DFT results

monoclinic ordered GeS₀.₁₂₅Se₀.₈₇₅ (Cm) by r2SCAN+rVV10 -> lattice constant a 9.031 Å, lattice constant b 7.560 Å, lattice constant c 10.99 Å
rhombohedral BaSrPtGe (R3m) by DFT-r2SCAN (remark: doubtful: the k-mesh, or the interpolation on it, may be too coarse) -> lattice constant a 4.460 Å, lattice constant c 25.52 Å
orthorhombic CaCuIn₂ (Cmcm), Zr substituting for Ca (ZrCa), site fraction 1/8 by DFT-r2SCAN -> lattice constant a 4.419 Å, lattice constant b 10.68 Å, lattice constant c 7.342 Å, mean distance from the doped site to its 13 nearest neighbours 3.247 Å, change in volume per atom -1.988 %
Ba5Se4Te (Immm) by DFT-HSE06 -> lattice constant a 4.737 Å, lattice constant b 6.731 Å, lattice constant c 23.74 Å, density 4.958 g/cm³, mean distance to the nearest neighbour 3.316 Å, mean distance from Se to its 6 nearest neighbours 3.340 Å